Calculated properties

Calculations on PbAlBHfSe6 (space group R3) with DD-r²SCANH yield a calculated energy gap of 2.3 eV. Calculations on NiAs-type barium oxide (space group #194) (-1.2% strain applied along the [1-100] axis) with DFT-PBEsol yield a static relative permittivity of 26. Measurements on unstrained BaO (cubic) find a static permittivity of 34 (at 1 MHz).